hydroxylated monoclinic-phase HfO$_2$ ($\bar{1}$11), OH site density 2.3 per nm² terminal plus 2.3 per nm² bridging, reaction O-H* + Ru(EtCp)(dmpd) → O-Ru(EtCp)* + Hdmpd (first ligand exchange; dmpd = 2,4-dimethylpentadienyl), lateral cell area of 1.31 nm² by r2SCAN+rVV10 -> Ru–O distance for the bond formed in the reaction, in the product 1.86 Å
Cu$_2$O(100) model of the Cu native oxide, with 5.6 bridging OH sites per nm², reaction O-H* + Ru(EtCp)(dmpd) → O-Ru(dmpd)* + EtCpH (Ru(EtCp)(dmpd) = (2,4-dimethylpentadienyl)(ethylcyclopentadienyl)ruthenium), slab cell with a surface area of 1.43 nm² by r2SCAN+rVV10 -> Ru-O distance of the bond formed in the reaction, in the product geometry 1.92 Å
amorphous Ta$_2$O$_5$ with 4.7 OH/nm², reaction O-H* + RuCpEt(CO)2 → O-Ru(C5H5)(CO)2* + C2H6 (RuCpEt(CO)2 = dicarbonyl(cyclopentadienyl)(ethyl)ruthenium), slab cell with a surface area of 1.27 nm² by r2SCAN+rVV10 (remark: one patch of a glass that a learned potential made; the slab has a lower form) -> Ru-O distance of the bond formed in the reaction, in the product geometry 2.11 Å
SiO$_2$(101) surface (α-cristobalite) bearing 4.9 OH/nm² as single silanols, reaction O-Ru(C5H5)* + H2O → O-Ru(OH)* + CpH (co-reactant's ligand exchange; following O-H* + RuCp2 → O-Ru(C5H5)* + CpH; the grafted Ru is bonded to one O and one OH of the surface), lateral cell area of 1.63 nm² by r2SCAN+rVV10 -> Ru–O distance for the bond formed in the reaction, in the product 1.93 Å, H–O distance for the bond formed in the reaction, in the product 0.98 Å
amorphous WO3 with 4.1 OH per nm² (a model of tungsten's native oxide), reaction O-H* + Ru(dmpd)2 → O-Ru(dmpd)* + Hdmpd (Ru(dmpd)2 = bis(2,4-dimethylpentadienyl)ruthenium), 1.46 nm² cell by r2SCAN+rVV10 (remark: one patch of a glass that a learned potential made) -> Ru-O distance of the bond formed in the reaction, in the product geometry 2.04 Å
β-phase Si$_3$N$_4$(0001) covered by 6.0 OH and 6.0 NH per nm², reaction O-H* + Ru(EtCp)(NC4H4) → O-Ru(EtCp)* + pyrrole (Ru(EtCp)(NC4H4) = (ethylcyclopentadienyl)(pyrrolyl)ruthenium), slab cell with a surface area of 1.50 nm² by r2SCAN+rVV10 (remark: the slab has a lower form) -> Ru-O distance of the bond formed in the reaction, in the product geometry 1.94 Å
bare amorphous Al2O3, reaction Ru(EtCp)2 → Ru(EtCp)* + EtCp* (Ru(EtCp)2 = bis(ethylcyclopentadienyl)ruthenium), 1.11 nm² cell by r2SCAN+rVV10 (remark: one patch of a glass that a learned potential made) -> Ru-O distance of the bond formed in the reaction, in the product geometry 2.21 Å, C-Al distance of the bond formed in the reaction, in the product geometry 2.09 Å
model of the native oxide film on cobalt, wurtzite CoO(0001) with bridging OH at a surface density of 5.7 nm⁻², reaction Ru(tmm)(CO)3 → Ru(tmm)(CO)2* + CO (Ru(tmm)(CO)3 = tricarbonyl(trimethylenemethane)ruthenium), slab cell with a surface area of 1.40 nm² by r2SCAN+rVV10 -> Ru-O distance of the bond formed in the reaction, in the product geometry 2.23 Å